Calculated properties

cubic BaSrGaTaO6(110) surface (F-43m) | r2SCAN | surface energy σ 1.32 J m⁻²
YZrB4 (P6/mmm), (10-13) surface | r2SCAN | surface energy σ 2.61 J m⁻²
orthorhombic CaSnO3(131) surface (Cmcm) | r2SCAN | surface energy σ 1.31 J m⁻²
orthorhombic BaBi3O4TeI(130) surface (Pmn21) | r2SCAN | surface energy σ 0.37 J m⁻²
Ca2Pd2Sn (C2/c), (11-1) surface | r2SCAN | surface energy σ 0.90 J m⁻²
Cs4BiSb3 (P21), (10-1) surface | r2SCAN | surface energy σ 0.14 J m⁻²
CaPd5 (P6/mmm), (11-21) surface | r2SCAN | surface energy σ 1.39 J m⁻²
cubic ScIr3B(210) surface (Pm-3m) | r2SCAN+rVV10 | surface energy σ 2.73 J m⁻²
tetragonal PbGeO4(001) surface (I41/a) | r2SCAN | surface energy σ 0.77 J m⁻²
tetragonal Fe3Ni(210) surface (P4/mmm) | r2SCAN | surface energy σ 2.60 J m⁻²
monoclinic Ba2Zn2BrF7(110) surface (P21/m) | r2SCAN | surface energy σ 0.46 J m⁻²
trigonal AlSb3(10-12) surface (P3m1) | r2SCAN+rVV10 (remark: may be polar) | surface energy σ 0.49 J m⁻²
Cu2VTe2 (R-3m), (10-11) surface | r2SCAN+rVV10 | surface energy σ 0.68 J m⁻²
hexagonal AlHf4N3(10-11) surface (P63/mmc) | r2SCAN | surface energy σ 2.13 J m⁻²
LiBaGaP2 (I-4m2), (105) surface | r2SCAN (remark: may be polar) | surface energy σ 0.69 J m⁻²
cubic YHf3C4(111) surface (Pm-3m) | r2SCAN | surface energy σ 2.00 J m⁻²
orthorhombic Fe2CoNi(104) surface (Pmmm) | r2SCAN | surface energy σ 2.17 J m⁻²
monoclinic MnV5Cl12(10-2) surface (C2/m) | r2SCAN+U+rVV10 | surface energy σ 0.48 J m⁻²
AgMgF5 (P-1), (100) surface | r2SCAN | surface energy σ 0.34 J m⁻²
orthorhombic KZnInSbAs(012) surface (Pnma) | r2SCAN+rVV10 | surface energy σ 0.60 J m⁻²
MgSn4Te5 (I4/m), (310) surface | r2SCAN+rVV10 | surface energy σ 0.32 J m⁻²
WCoB (Pnma), (001) surface, no spin | r2SCAN | surface energy σ 3.81 J m⁻²
cubic RbAu(110) surface (Fm-3m) | r2SCAN+rVV10 | surface energy σ 0.27 J m⁻²
hexagonal NaNb3O5F6(0001) surface (P6322) | r2SCAN (remark: may be polar) | surface energy σ 0.67 J m⁻²
trigonal Ca3HfSn2N6(01-14) surface (P-3m1) | r2SCAN+rVV10 | surface energy σ 1.19 J m⁻²
epsilon-TaN(10-11) surface (P-62m) | r2SCAN | surface energy σ 2.58 J m⁻²
cubic ordered Hg0.25Zn0.75S(110) surface (P-43m) | r2SCAN+rVV10 | surface energy σ 0.58 J m⁻²
trigonal Hg9Al2Ge4F24(10-11) surface (P-3) | r2SCAN+rVV10 | surface energy σ 0.43 J m⁻²
monoclinic Sr2Bi2ZnTi3O12(111) surface (Cm) | r2SCAN | surface energy σ 1.07 J m⁻²
trigonal Ti3Fe4SiTe2(10-11) surface (P3m1), spin polarisation off | r2SCAN+rVV10 (remark: may be polar) | surface energy σ 2.43 J m⁻²
CuGaSiP2S (P31), (10-10) surface | r2SCAN+rVV10 (remark: may be polar) | surface energy σ 1.00 J m⁻²
cubic ZnTe2(110) surface (Pa-3) | r2SCAN+rVV10 (remark: perhaps lowered by a distortion) | surface energy σ 0.42 J m⁻²